First-principles data

Q: What does r²SCAN on r²SCAN+rVV10 geometries give for a Si atom (bonded to 3 C and N; one of 2 alike) of intact adsorbed SiMe3(NHSiMe3) on dried amorphous SiO2, with strained, exposed Si and 1.4 free OH per nm² (coverage 0.69 per nm²) (remark: one small patch, and a learned potential made the glass; the surface is metastable, as it has a lower form)?
A: The ground-state QTAIM charge of Si is 2.83 e, the Bader charge on Si in the core-hole state, including the charge of the hole is 1.94 e, the adsorbate's uptake of Bader electrons in response to core ionisation (overstates the charge transfer) is 0.09 and the CLS_max − CLS_min for Si 2p3/2 over like atoms (initial state) is 0.11 eV.

Task: estimate the r²SCAN on r²SCAN+rVV10 geometries result for a surface Si atom (bonded to H and 2 Si, and to Si of the adsorbate; 0.1 Å above the adsorbate-free surface's top heavy atom; one of 2 alike) beside reacted SiF2 (inserted into a surface Si-Si bond) on 2×1-reconstructed Si(100) slab with both atoms of every dimer singly H-terminated (adsorbate coverage of 0.85 per nm²) (remark: other products may be lower).
Answer: ground-state QTAIM charge of Si 0.59 e and Bader charge on Si in the core-hole state, including the charge of the hole -0.78 e